Calculated properties

[r2SCAN meta-GGA] Cu3Si (space group Pmm2, No. 25): ε′(633 nm) = -17, ε_2 at 633 nm = 18